DFT results

compound; case; theory; Al-Cl distance in the product between the atoms that were meant to bond [Å]
(10-10) surface of AlN with one NH2 bonded to each outermost aluminum atom and one H to each outermost nitrogen atom; etch step *Al + *NH2 + HCl(g) → *Al-Cl + NH3(g) (HCl turning NH2 into NH3), cell area 0.93 nm²; r2SCAN+rVV10; 3.76